Computed values

formula, space group, case, functional, result, experiment
orthorhombic InS, No. 58, "substitutional zinc impurity at the indium site (ZnIn), 1 out of 16", HSE06, theoretical largest eigenvalue gap in the neighborhood of the Fermi level 1.809 eV; theoretical energy gap between occupied and unoccupied states 0.000 eV, "undoped InS (orthorhombic, Pnnm): band gap = 2.07 eV (4.2 K)"
YZr2Ga, -, "(110) film, about 8 Å thick (on the ordered crystal's own axes)", PBEsol, lattice constant a 4.151 angstrom; unit-cell parameter b 10.47 angstrom; mean distance to the closest neighbouring atom 2.823 angstrom; vertical height h between the lowest and highest atoms 7.594 angstrom, -
rhombohedral AlSnS2, No. 166, -, r2SCAN, lattice constant a 3.471 angstrom; cell parameter along the c axis 24.30 angstrom, -
Zr3Pd2In, P4/mmm, -, MACE-MPA-0 (machine-learned potential), C44 46.45 GPa; Poisson's ratio νH in the Hill approximation 0.374; polycrystalline longitudinal sound velocity 4.249 km/s; transverse wave speed cT in a polycrystalline solid 1.903 km/s; elastic Debye temperature θD 236.6 K, -
monoclinic Sr2NiGe2, No. 12, "(010)-oriented surface, 6.4 Å thick film", r2SCAN, work function φ 3.27 eV, -
V3C, Pnma, -, r²SCAN+rVV10, ΔHf -0.41 eV per atom, -
cubic Mn2CoGe, No. 216, "substitutional silicon impurity at the germanium site (SiGe), 1 out of 8", PBEsol+DMFT, max. long-lived d moment (PM state) 3.352 μB; instantaneous d-shell moment (maximum over sites) 3.551 μB, -
L12 Ni3Ge, -, "substitutional lead impurity at the germanium site (PbGe), 1 out of 8", LAK, N(E) within ~0.4 eV of EF 0.677 states/eV per atom, -
tetragonal Ti4WCo3, No. 123, -, HISS, N(E) within ~0.4 eV of EF 0.562 states/eV per atom, -
tetragonal Hf2VZn, No. 123, "(110)-oriented surface, 11.6 Å thick film", PBEsol+DMFT, max. long-lived d moment (PM state) 1.131 μB; instantaneous d-shell moment (maximum over sites) 2.226 μB; m*/m_band 1.478, -
orthorhombic Pt4NiAlCo4, No. 65, -, PBEsol, incompressibility 231 GPa, -
orthorhombic Ti6Ir5, No. 65, -, r2SCAN, N(E) within ~0.4 eV of EF 0.817 states/eV per atom, -